[DFT-PBEsol] Hf2TiSiO8 (space group I-4m2, no. 119): electron effective mass = 1.68 electron masses
[GLLB-SC] CsRbSnF6 (space group P3m1, no. 156), +2% biaxial strain parallel to (10-10): electron effective mass = 0.96 electron masses
[DFT-PBEsol] Ca2TiSnO6 (space group Pmm2, no. 25), at p = 4 GPa: electron effective mass = 1.12 electron masses
[GFN1-xTB (tight binding)] WSSe (space group P-3m1): electron effective mass = 0.69 electron masses
[DFT-PBE] Li2LuInO4 (space group I-4m2): electron effective mass = 0.37 electron masses
[PBEsol+D3(BJ)] AlB3N4 (space group Imm2, no. 44), at p = 1.5 GPa: electron effective mass = 0.54 electron masses
[DFT-PBEsol] TaNbSe2S2I4, sheet (remark: doubtful): electron effective mass = 0.95 electron masses
[DFT-PBEsol] ilmenite-type CaSnO3, at p = 9 GPa: electron effective mass = 0.38 electron masses
[DFT-PBE] HgSe (space group P3_221, no. 154) (remark: doubtful): electron effective mass = 0.73 electron masses; vs experiment: HgSe (zinc blende, F-43m): electron mass = 0.03 m_e
[DFT (LDA)] pyrargyrite Ag3SbS3 (space group R3c), +1.2% biaxial strain in the (0001) plane (remark: doubtful: the gap is so narrow that the bands may be inverted): electron effective mass = 0.43 electron masses
[DFT-PBE] PdSeO4 (space group C2/c, no. 15): electron effective mass = 1.70 electron masses
[DFT-PBEsol] Ga2AlP2Sb (space group Imm2, no. 44), -2.25% biaxial strain parallel to (001), zero out-of-plane strain: electron effective mass = 0.23 electron masses